{"formula": "the reaction RhCp(CO)2* → RhCp(CO)* + CO* on Rh(211)", "xc": "harmonic transition-state theory on r2SCAN+rVV10//rev-vdW-DF2", "remark": "the same calculation in rev-vdW-DF2 missed its lab check on barriers; a bond is so stretched that an adsorbate may be little more than its pieces; a lower path, on which other bonds change too, may exist; the barrier may be far too high, as the path may not begin at the reactant's lowest pose; it probably has a faster way to split; the slab's lower magnetic state isn't used", "log10 of the forward rate constant in s⁻¹ (200 °C)": 5.1, "log10 of the forward rate constant in s⁻¹ (300 °C)": 6.4, "log10 of the forward rate constant in s⁻¹ (400 °C)": 7.4}
{"formula": "rutile germanium oxide", "sg": "#136", "case": "point defect Ru_{i}", "xc": "DD-RSH-CAM", "distance from the Ru atom to its nearest neighbour, O (charge +4) [Å]": 1.85, "distance from the Ru atom to its nearest neighbour, O (charge +3) [Å]": 1.91, "distance from the Ru atom to its nearest neighbour, O (charge +2) [Å]": 1.95, "distance from the Ru atom to its nearest neighbour, O (charge +1) [Å]": 1.94}
{"formula": "a-HfO2", "case": "one He atom, at the TS in the bottleneck ring (4 Hf, 4 O) of one supercell, centered 1.2 Å from the nearest atom of the undistorted network, nearest contact 2.06 Å (He–Hf)", "xc": "r2SCAN+rVV10", "remark": "a learned potential made the glass; bonds of the glass change", "harmonic wavenumber of the guest with the glass held still (highest mode) [cm-1]": 750, "harmonic wavenumber of the guest with the glass held still (2nd highest mode) [cm-1]": 480}
{"formula": "gas-phase dissociative ionization e⁻ + SnCpCl3 → SnCpCl2 + Cl⁺ + 2 e⁻", "xc": "r2SCAN-D4//ωB97X-D3(BJ)", "remark": "not checked against measurements", "thermochemical threshold energy at 0 K [eV]": 16.50}
{"formula": "Sn3Sc5", "sg": "#193", "case": "DFT-r2SCAN optimised crystal structure", "xc": "HSE06 + Boltzmann transport with a constant mean free path", "remark": "the same calculation in r2SCAN missed its lab check", "apparent carrier density from the size of the mean Hall coefficient at 295 K [×10²² cm⁻³]": 1.51, "Hall mobility at 295 K per nm of mean free path [cm²/(V s)]": 1.12}
{"formula": "melt-quenched amorphous InGaZnO4 (quench rate 3 K/ps)", "case": "Zn atom (bonded to 4 O at 1.89 to 2.19 Å), quenched structure 3, no defects", "xc": "r2SCAN with semicore states", "remark": "such values missed their lab check; a learned potential made the glass", "quadrupole coupling C_Q of ⁶⁷Zn [MHz]": 29.1}
{"formula": "Si–H bond scission by OH⁻(aq) in the SiGe model cluster Si(GeH3)2F–H", "case": "extra explicit waters: 3, etchant: 1 M, mechanism: associative", "xc": "r2SCAN-D4/SMD//B3LYP-D4", "remark": "this method missed its lab check; in ωB97M-V/SMD it lies below a neighboring minimum, so is no barrier from that side", "Gibbs energy of the first transition state relative to the separated reactants (Si-O forms and 2 H transfers, 25 °C) [kJ/mol]": 28.8}
{"formula": "hydroxylated α-Al2O3(0001) (15.3 bridging OH per nm²) with adsorbed CF3", "case": "adsorbed without dissociation, 0.73/nm²", "xc": "r2SCAN+rVV10", "shortest nonbonded distance from adsorbate C to surface O [Å]": 2.66, "largest change in C-F bond length on adsorption [Å]": 0.013}
{"formula": "aqueous conversion of [Fe(CH3S)(H2O)5]²⁺ (octahedral, sextet, ligand bound by 1 thiol S) to [Fe(CH3S)(H2O)6]²⁺ (pentagonal bipyramidal, sextet, ligand bound by 1 thiol S)", "case": "balanced by liquid water; ligand, in any protonation state: methanethiolate", "xc": "PBE0-D3(BJ)/SMD//B3LYP-D4 with no outer waters", "remark": "not checked against measurements; a ligand is largely a radical, so the oxidation state is only formal", "standard Gibbs energy change at 25 °C [kJ/mol]": 44.3}
{"formula": "the gas-phase reaction Zr(NMe2)3(NiPr2) → Zr(NMe2)3 + NiPr2", "xc": "PBE0-D3(BJ)", "Zr-N distance to the leaving ligand in the reactant [Å]": 2.047, "total Wiberg-Mayer bond order to the leaving ligand": 0.96, "relaxed force constant of the bond that breaks [N/m]": 277, "Bader charge on the leaving ligand in the reactant [e]": -0.58, "electronic dissociation energy to unrelaxed fragments [kJ/mol]": 408}
{"formula": "LiCu2Si", "sg": "Fm-3m", "case": "(111) top surface, current in that plane and perpendicular to [10-1], single crystal with fully diffuse surfaces", "xc": "r2SCAN + a Boltzmann size-effect model", "remark": "not checked against measurements; its bulk resistivity comes from a calculation that missed its lab check", "thin-film resistivity at 295 K (5 nm thick) [μΩ cm]": 14.6, "thin-film resistivity at 295 K (10 nm thick) [μΩ cm]": 10.1, "thin-film resistivity at 295 K (20 nm thick) [μΩ cm]": 7.65}
{"formula": "amorphous InZnO_x (In/Zn = 1/1)", "case": "O atom (bonded to 4 In; 3.21 Å from the defect) at interstitial H (charge -1; as a hydroxyl; nearest metals In at 2.6 Å, In at 2.6 Å, Zn at 2.7 Å, In at 2.7 Å and Zn at 2.7 Å)", "xc": "r²SCAN", "remark": "such values missed their lab check; a learned potential made the glass; the structure isn't a minimum in HSE06; it may ionize in a larger cell; metals trap two of the electrons, and in HSE06 such forms are almost never as stable as charge +1; includes a lasting rearrangement of the glass", "quadrupole coupling C_Q of ¹⁷O [MHz]": -1.78, "field-gradient asymmetry η": 0.61}
{"formula": "a free-standing (101) film of 6 cation layers cut from rutile (P42/mnm) TiO2", "case": "2×1 cell, with 3 H2O taken up on each face per 50 Å² cell", "xc": "r2SCAN+rVV10", "remark": "not checked against measurements; sensitive to the arrangement of H", "mean cation Bader charge in cation layer 1 (counted from the face with the higher vacuum level) [e]": 2.34, "mean cation Bader charge in cation layer 2 (counted from the face with the higher vacuum level) [e]": 2.36, "mean cation Bader charge in cation layer 3 (counted from the face with the higher vacuum level) [e]": 2.36, "mean cation Bader charge in cation layer 4 (counted from the face with the higher vacuum level) [e]": 2.37, "mean cation Bader charge in cation layer 5 (counted from the face with the higher vacuum level) [e]": 2.36, "mean cation Bader charge in cation layer 6 (counted from the face with the higher vacuum level) [e]": 2.34}
{"formula": "ZrO2 with the monoclinic P21/c structure and 9.38% cationic substitution by Ti", "case": "zero stress, one Zr29Ti3O64 special quasirandom structure (SQS)", "xc": "LDA", "mean static permittivity (at fixed strain)": 21.0, "lowest principal static permittivity (at fixed strain)": 16.7, "middle principal static permittivity (at fixed strain)": 22.1, "highest principal static permittivity (at fixed strain)": 24.2}
{"formula": "AlTi2C", "sg": "#194", "case": "interstitial Ru (Ru_{i}) diffusion", "xc": "PBEsol on r2SCAN geometries", "remark": "not checked against measurements", "migration barrier (within the (001) plane) [eV]": 0.56, "upper bound on the migration barrier (in all three dimensions) [eV]": 7.25, "solution energy at the highest saddle (against bulk Ru) [eV]": 1.28}
{"formula": "the second transition state in the aqueous cleavage of the Ge-Si bond of GeHF2-SiH3 (a cluster model of SiGe) by water", "case": "3 further explicit waters, in pure water, associative path; at this point: Ge-Si breaks and H transfer", "xc": "B3LYP-D4/C-PCM", "Ge-Si distance (bond to the leaving group) [Å]": 3.522, "magnitude of the imaginary frequency [cm-1]": 48}
{"formula": "gas-phase reaction Mo(MeCp)(CO)2(NO) + Si(OH)(NH2)3 → Mo(OSi(NH2)3)(CO)2(NO) + MeCpH", "case": "second reactant: a molecular model of a silanol on nitride; surface modeled: silicon nitride; MeCpH: 1-methylcyclopentadiene", "xc": "transition-state theory with Eckart tunneling on ωB97M-V//ωB97X-D3(BJ)", "remark": "not checked against measurements; another of the model's groups binds in the highest saddle, which may lie too low; part of the path wasn't followed, so the barrier may be higher", "log10 of the reaction probability per collision (100 °C, high-pressure limit)": -17.6, "log10 of the reaction probability per collision (200 °C, high-pressure limit)": -15.6, "log10 of the reaction probability per collision (300 °C, high-pressure limit)": -14.3, "log10 of the reaction probability per collision (400 °C, high-pressure limit)": -13.3}
{"formula": "amorphous InZnO_x (In/Zn = 1/2)", "case": "Zn atom (neighbours O at 1.91, 1.94 and 1.95 Å; H at 1.70 Å; nearest metal In at 2.87 Å; 1.7 Å from the defect) at an O vacancy holding one H (charge -1; as H on metal; the missing O was bonded to 2 In and 2 Zn; nearest metals Zn at 1.9 Å, Zn at 2.0 Å, In at 2.2 Å, In at 2.4 Å and Zn at 3.3 Å)", "xc": "HSE06 on r2SCAN geometries", "remark": "such values missed their lab check; a learned potential made the glass; it may ionize in a larger cell; metals trap two of the electrons, and in HSE06 such forms are almost never as stable as charge +1", "quadrupole coupling C_Q of ⁶⁷Zn [MHz]": -16.7, "field-gradient asymmetry η": 0.61}
{"formula": "aqueous conversion of [Cu(C2H7O7P2)(H2O)4]⁺ (octahedral, doublet, ligand bound by 1 alcohol OH and 1 phosphoryl O, protonated at coordinated alcohol O and phosphoryl O ×3) to [Cu(C2H7O7P2)(H2O)4]⁺ (square pyramidal, doublet, ligand bound by 1 phosphoryl O, protonated at alcohol O and phosphoryl O ×3)", "case": "ligand, in any protonation state: 1-hydroxyethane-1,1-diphosphonate", "xc": "ωB97M-V/SMD//B3LYP-D4 with 12 explicit outer waters and a learned potential's vibrations", "remark": "not checked against measurements; unsure by about 10 kJ/mol; a structure keeps a stray imaginary mode", "standard Gibbs energy change at 25 °C [kJ/mol]": 13.0}
{"formula": "H2O on the fluorinated (111) surface of bixbyite Y2O3 carrying 3.1 bridging F atoms per nm²", "case": "adsorbed without dissociation, 0.52/nm²", "xc": "HSE06-D3//r2SCAN+rVV10", "remark": "not checked against measurements", "adsorption energy (negative if bound) [eV]": -1.12}
{"formula": "reactant complex of the gas-phase reaction Hf(N(CH3)2)4 + cyclo[NHSiH2NHSiH2] → Hf(cyclo[NSiH2NHSiH2])(N(CH3)2)3 + HN(CH3)2", "case": "singlet; second reactant: a molecular model of a silazane ring of two Si; surface modeled: silicon nitride", "xc": "PBE0-D3(BJ)//ωB97X-D3(BJ)", "remark": "not checked against measurements; a structure keeps a stray imaginary mode", "enthalpy at 298 K relative to the separated reactants [kJ/mol]": -77.4}
{"formula": "the reaction CHC(CH)N* → CHCCH* + N* on Si-terminated CoSi2(111) precovered with 16.1 Si per nm²", "case": "1.12 nm² cell", "xc": "r2SCAN+rVV10//rev-vdW-DF2", "remark": "not checked against measurements; the surface itself rearranges; the products may have a lower form, or attract", "reaction energy (each species adsorbed separately) [eV]": -0.28}
{"formula": "tetragonal (P42/nmc) HfO2 doped with 6.25 at.% Si (cation basis)", "case": "on a (001) polar-phase template at +1% epitaxial strain, in its own energetically favored orientation, one Hf30Si2O64 quasirandom configuration", "xc": "HSE06 on r2SCAN+rVV10 geometries", "remark": "not checked against measurements; the polar phase is strongly distorted; the tetragonal cell is distorted, and is tetragonal only on average", "highest filled level relative to the polar Pca21 film's (aligned at the anions) [eV]": -0.11, "lowest empty level relative to the polar Pca21 film's (aligned at the anions) [eV]": 0.06}
{"formula": "Al(NMe2)3 adsorbed on a free monolayer of MoS2", "case": "coverage 0.72 per nm², intact", "xc": "r2SCAN+rVV10", "net Bader charge on the adsorbate [e]": 0.06, "vacuum level shift on adsorption [eV]": -0.24}